Calculated properties

Calculations on an Al atom occupying a Hf lattice site next to a La atom occupying a Hf lattice site (AlHf–LaHf) in monoclinic HfO$_{2}$ (charge -1, spin 1/2, about C1 symmetry, nucleus: Hf with 7 O at 2.06 to 2.21 Å, 3.06 Å from the atom with the most spin) with PBEsol on HSE06 geometries (remark: this charge is never the stable one; the isotropic part lacks core polarization) yield a ¹⁷⁷Hf Fermi contact hyperfine interaction of -8.52 MHz and a ¹⁷⁷Hf dipolar HFC A$_{dip}$ (A∥ = A$_{iso}$ + 2A_dip) of -0.36 MHz.